Compound & Symmetry & System & Functional & Bi off-centering distance d_off [Å] \\
\hline
α-Al2O3 & R-3c & Bi on Al's site, neutral & r2SCAN & 0.36 \\